{"formula": "BaSr2TiO5", "sg": "P4/ncc", "xc": "HSE06 hybrid DFT", "computed band gap [eV]": 4.3}